{"formula": "gaseous triethoxoantimony (Sb(OEt)3)", "case": "Sb atom (bonded to 3 O), isolated molecule", "xc": "RPBE ΔSCF on r²SCAN+rVV10 geometries", "remark": "its lab check passed, but lacked some of these elements; its calibration, in a metal, may not carry over", "core-level Sb 3d5/2 binding energy (from the vacuum level, calibrated to one measured line) [eV]": 535.73}